{"formula": "Ti3V2Ge3", "sg": "#193", "xc": "MACE-MPA-0 (machine-learned potential)", "atomic volume [Å³ per atom]": 15.2}
{"formula": "MnCr4O7", "sg": "#9", "xc": "PBE+U", "magnetic moment per atom [μ_B/atom]": 0.00}